Computed values

Compound; Symmetry; Method; Result
Mg₃Ga; Pm3̄m; r²SCAN; "nearest-neighbour Mg–Ga distance 3.05 Å; shortest Mg–Mg distance 3.05 Å"
Y₉InSi₃S₂₁; R3; r²SCAN; "nearest-neighbour Si–S distance 2.10 Å; nearest-neighbour In–S distance 2.57 Å; nearest-neighbour Y–S distance 2.68 Å"
Eu(OH)Cl; P6₃mc; r²SCAN; "nearest-neighbour O–H distance 0.97 Å; nearest-neighbour Eu–O distance 2.46 Å; nearest-neighbour H–Cl distance 2.77 Å"
BiMn3(BO3)4; C2; r2SCAN+U; "nearest-neighbour B–O distance 1.36 Å; nearest-neighbour Mn–O distance 1.90 Å; nearest-neighbour Bi–O distance 2.32 Å"
LaSi2; P6/mmm; r²SCAN; "shortest Si–Si distance 2.38 Å; nearest-neighbour La–Si distance 3.25 Å"
Sc₃MoC₃; Cmcm; r²SCAN; "nearest-neighbour Mo–C distance 1.91 Å; nearest-neighbour Sc–C distance 2.28 Å"
Fr₂FeS₂; Ibam; r2SCAN+rVV10; "nearest-neighbour Fe–S distance 2.36 Å; nearest-neighbour Fr–S distance 3.46 Å"
Cs2KPa3S8; Cm; r2SCAN+rVV10; "nearest-neighbour Pa–S distance 2.65 Å; nearest-neighbour K–S distance 3.05 Å; nearest-neighbour Cs–S distance 3.28 Å"